Simulation summary

At the r2SCAN level, monoclinic In3P2As [Cm] shows a directionally averaged hole effective mass (harmonic mean) of 0.159 m_0.
According to PBEsol, cubic ScN [Fm-3m] (at p = 16 GPa) has an average DOS within approximately ±0.2 eV of the Fermi level of 0.035 states/eV per atom.